DFT results

Task: estimate the HSE06 hybrid DFT result for the neutral Ag vacancy in AgMnBr3 (space group C2/m) (30-site supercell, all Δμ = 0 relative to the elemental phases) (remark: doubtful: it includes the strain energy of another functional's geometry).
Answer: energy of formation 1.35 eV

Task: estimate the rVV10 result for a neutral Se-on-Sn antisite defect (site 2 of 2) in TaSn2S3Se3 (space group P3m1) (36-site supercell, all Δμ = 0 relative to the elemental phases).
Answer: energy of formation 1.58 eV

Q: What does DFT (PBEsol) give for the neutral Au vacancy (next to 6 Au, 2 Ga and 4 Y) in Y3Au7Ga4 (space group P-1) (28-site supercell, all Δμ = 0 relative to the elemental phases) (remark: doubtful: a label or description may not fit the structure that was computed)?
A: The energy of formation is 0.89 eV.

Q: What does PET-OMat-S (machine-learned potential) give for a neutral Zr vacancy in ZrTa2WC4 (space group I-4m2) (32-atom cell, from the pure elements)?
A: The energy of formation is 4.27 eV.

Task: estimate the MACE-MPA-0+D3(BJ) (machine-learned potential) result for the neutral Hf vacancy (site 2 of 2) in HfSnO4 (space group Pmmm) (24-site supercell, all Δμ = 0 relative to the elemental phases) (remark: doubtful).
Answer: energy of formation 16.58 eV

Q: What does DFT (PBEsol) give for a neutral Al vacancy (site 3 of 3) in InAl3As4 (space group P3m1) (32-atom cell, from the pure elements) (remark: doubtful)?
A: The energy of formation is 3.73 eV.

Task: estimate the HSE06 hybrid DFT result for a neutral Cs vacancy in Cs2TiBr5I (space group I4mm) (36-atom cell, from the pure elements) (remark: doubtful: it includes the strain energy of another functional's geometry).
Answer: energy of formation 5.05 eV

Q: What does DFT (PBEsol) give for the neutral Ir vacancy in Mo3IrPtAl3 (space group R3) (32-site supercell, all Δμ = 0 relative to the elemental phases)?
A: The energy of formation is 3.11 eV.

Task: estimate the PET-OMat-S (machine-learned potential) result for the neutral Mg vacancy in SrMg2Ir4Si4 (space group I-42m) (33-site supercell, all Δμ = 0 relative to the elemental phases).
Answer: energy of formation 1.82 eV

Q: What does PET-OMat-S (machine-learned potential) give for a neutral Ba-on-Sr antisite (next to 2 Ba and 10 Sr) in Ba2Sr7 (space group P-31m) (27-atom cell, Sr-rich)?
A: The energy of formation is -0.01 eV.

Task: estimate the r²SCAN+D3(BJ)-ATM result for a neutral Pd vacancy in CaPd2Ga3 (space group P6/mmm) (36-atom cell, from the pure elements).
Answer: energy of formation 1.58 eV

Task: estimate the PET-MAD-S 1.6 (machine-learned potential) result for the neutral Nb vacancy in Nb2PtPd9 (space group P4/mmm) (24-site supercell, all Δμ = 0 relative to the elemental phases).
Answer: energy of formation 1.88 eV

Q: What does PET-OMat-S (machine-learned potential) give for a neutral Bi vacancy in CaCu2Bi2O4Se2 (space group I4/mmm) (33-atom cell, from the pure elements) (remark: doubtful: it includes the strain energy of another functional's geometry)?
A: The energy of formation is 6.41 eV.

Task: estimate the r2SCAN meta-GGA result for a neutral Zn-on-In antisite defect (site 1 of 3) in ordered Mg0.5Zn1.5LaIn2 (space group P-4m2) (30-site supercell, all Δμ = 0 relative to the elemental phases).
Answer: energy of formation 0.30 eV

Q: What does r²SCAN+rVV10 give for the neutral Ag vacancy in Rb2AgBr3Cl (space group Amm2) (28-site supercell, all Δμ = 0 relative to the elemental phases) (remark: doubtful: it includes the strain energy of another functional's geometry)?
A: The energy of formation is 2.01 eV.

Task: estimate the MS-B86bl result for the neutral In vacancy (next to 2 As and 2 S) in AgIn3As2S2 (space group P-4m2) (32-site supercell, all Δμ = 0 relative to the elemental phases) (remark: doubtful: it includes the strain energy of another functional's geometry).
Answer: energy of formation 3.23 eV

Q: What does DFT (PBEsol) give for a neutral As-on-Al antisite (site 2 of 5) in Ga2Al5P5As2 (space group Cm) (28-atom cell, from the pure elements)?
A: The energy of formation is 2.58 eV.

Task: estimate the HSE06 hybrid DFT result for the neutral Ni vacancy in Ni6Zn2C (space group Fm-3m) (36-site supercell, all Δμ = 0 relative to the elemental phases) (remark: doubtful: it includes the strain energy of another functional's geometry).
Answer: energy of formation 1.61 eV

Task: estimate the r2SCAN meta-GGA result for a neutral Rh-on-Ti antisite defect in TiIrRhGa (space group I-4m2) (32-site supercell, all Δμ = 0 relative to the elemental phases).
Answer: energy of formation 2.41 eV

Task: estimate the OFR2 result for a neutral Ag-on-Pt antisite defect in Mo6PtAg (space group Pm-3) (32-site supercell, all Δμ = 0 relative to the elemental phases) (remark: doubtful: it includes the strain energy of another functional's geometry).
Answer: energy of formation 1.99 eV

Task: estimate the PET-OMat-S (machine-learned potential) result for a neutral Ga vacancy in Mn2FeGa (space group Fm-3m) (32-atom cell, from the pure elements).
Answer: energy of formation 2.19 eV

Q: What does r²SCAN+SOC give for a neutral Y-on-Sn antisite (site 2 of 2) in Y8InSn5 (space group I-4) (28-atom cell, from the pure elements) (remark: doubtful: it includes the strain energy of another functional's geometry)?
A: The energy of formation is 3.69 eV.

Q: What does r²SCAN+SOC give for a neutral Pd-on-Pt antisite defect in Sc2PtPd (space group Fm-3m) (32-site supercell, all Δμ = 0 relative to the elemental phases)?
A: The energy of formation is 0.86 eV.

Q: What does HSE06 hybrid DFT give for a neutral Mo vacancy (next to 4 Ta and 4 W) in Ta3W2Mo4 (space group P-3m1) (36-atom cell, from the pure elements) (remark: doubtful: it includes the strain energy of another functional's geometry)?
A: The energy of formation is 4.12 eV.

Q: What does DFT-LDA give for the neutral As vacancy (site 1 of 4) in Ga3BAs4 (space group P1) (32-site supercell, all Δμ = 0 relative to the elemental phases) (remark: doubtful: it includes the strain energy of another functional's geometry)?
A: The energy of formation is 2.90 eV.

Task: estimate the r²SCAN+SOC result for a neutral Al-on-Ga antisite defect (site 3 of 3) in In2Ga3AlSb6 (space group Pm) (24-site supercell, all Δμ = 0 relative to the elemental phases) (remark: doubtful: it includes the strain energy of another functional's geometry).
Answer: energy of formation -0.09 eV

Task: estimate the DFT (PBEsol) result for a neutral interstitial N atom in Ni3Sb (space group Pm-3n) (32-atom host supercell, Ni-rich regime).
Answer: energy of formation 1.32 eV

Q: What does HSE06 hybrid DFT give for the neutral Zn vacancy (next to 2 Se and 2 Te) in ordered ZnSe0.75Te0.25 (space group Amm2) (32-site supercell, all Δμ = 0 relative to the elemental phases) (remark: doubtful: it includes the strain energy of another functional's geometry)?
A: The energy of formation is 3.42 eV.

Q: What does r2SCAN meta-GGA give for a neutral Pd-on-Ta antisite defect in Ta3Pd (space group Pm-3n) (32-atom host supercell, Pd-rich regime)?
A: The energy of formation is -0.24 eV.

Task: estimate the HSE06 hybrid DFT result for a neutral Sb vacancy in ScSbTe (space group I4/mmm) (30-atom cell, from the pure elements) (remark: doubtful: it includes the strain energy of another functional's geometry).
Answer: energy of formation -0.28 eV

Task: estimate the r²SCAN+D3(BJ)-ATM result for the neutral In vacancy (site 3 of 3) in In5GaP4Sb2 (space group C222) (24-site supercell, all Δμ = 0 relative to the elemental phases).
Answer: energy of formation 3.74 eV

Q: What does PET-MAD-S 1.6 (machine-learned potential) give for the neutral Ca vacancy in Ca2RhN2 (space group I4/mmm) (25-site supercell, all Δμ = 0 relative to the elemental phases)?
A: The energy of formation is 4.68 eV.